Simulation summary

| compound | system | theory | remark | ETS(covered) − ETS(clean), both relative to the gas phase [eV] |
|---|---|---|---|---|
| H abstraction from CH3CH(CH3)OH* to give CH3CH(CH2)OH* and H* on Mo(110) bearing 1.7 PhEt per nm² | 1.75 nm² cell, PhEt: ethylbenzene | optB88-vdW//rev-vdW-DF2 | the same calculation in rev-vdW-DF2 missed its lab check on clean surfaces' barriers; the search may have missed a lower arrangement of the layer; the clean surface's cell may differ in width | 0.22 |
| reaction Sc(N(CH3)2)3* → Sc(CH3NCH2)(N(CH3)2)2* + H* on Al/Sc-terminated Al3Sc(111) precovered with 6.9 CH3 per nm² | slab cell with a surface area of 2.03 nm² | RPBE//rev-vdW-DF2 | it binds differently on the clean surface | 1.64 |
| NH3* → NH2* + H* on Ru(10-15) precovered with 1.2 dmbd nm⁻² | 1.69 nm² cell, dmbd: 2,3-dimethylbutadiene | r2SCAN+rVV10//rev-vdW-DF2 | the same calculation in rev-vdW-DF2 missed its lab check on clean surfaces' barriers; the clean surface's cell may differ in width | 0.04 |
| reaction RhCp(CO)2* → Rh(cyclo[CCHCHCHCH])(CO)2* + H* on Rh(211) precovered with 7.9 O per nm² | slab cell with a surface area of 1.78 nm² | optB88-vdW//rev-vdW-DF2 | the same calculation in rev-vdW-DF2 missed its lab check on clean surfaces' barriers; the layer rearranges into a higher form than its reference, and a lower one may exist; the clean surface was searched harder than the layer | 2.84 |